Computed values

Task: estimate the r2SCAN with a full core hole result for an O atom (neighbours Zn at 1.92 Å (which has 4 O), Zn at 2.02 Å (5 O), In at 2.15 Å (5 O), In at 2.23 Å (6 O)) in amorphous oxide of In and Zn in the atomic ratio 2:1 (defect-free, melt-quenched sample 7, broadened by 1 eV, energy scale aligned to the experimental peak of ZnO) (remark: such values missed their lab check; a learned potential made the glass).
Answer: onset energy of the oxygen K-edge NEXAFS spectrum at the 0.25 Mb level 531.84 eV, centroid energy of the O K-edge absorption spectrum between 528 and 548 eV 538.48 eV, O K-edge XAS peak position (1st of 5 peaks) 533.2 eV, O K-edge absorption peak energy (2nd of 5 peaks) 534.9 eV, oxygen K-edge NEXAFS peak position (3rd peak out of 5) 537.6 eV and O K-edge XAS peak position (4th of 5 peaks) 538.8 eV

Task: estimate the r2SCAN with half a core hole result for an O atom (of a hydroxyl; neighbours Zn at 1.97 Å (which has 4 O), Zn at 2.07 Å (4 O), In at 2.34 Å (6 O); H at 0.993 Å; 0.99 Å from the defect) at interstitial H (charge +1; as a hydroxyl; nearest metals Zn at 2.3 Å, Zn at 2.4 Å, Zn at 2.5 Å, Zn at 2.6 Å and In at 2.8 Å) in amorphous 1:3:6 indium-gallium-zinc oxide (spectral broadening 1 eV, measured ZnO peak used as the energy calibration standard) (remark: such values missed their lab check; a learned potential made the glass; includes a lasting rearrangement of the glass).
Answer: onset energy of the oxygen K-edge NEXAFS spectrum at the 0.25 Mb level 533.66 eV, centroid energy of the O K-edge absorption spectrum between 528 and 548 eV 540.13 eV, O K-edge XAS peak position (1st of 4 peaks) 536.1 eV, O K-edge absorption peak energy (2nd of 4 peaks) 539.9 eV, oxygen K-edge NEXAFS peak position (3rd peak out of 4) 543.9 eV and O K-edge XAS peak position (4th of 4 peaks) 546.5 eV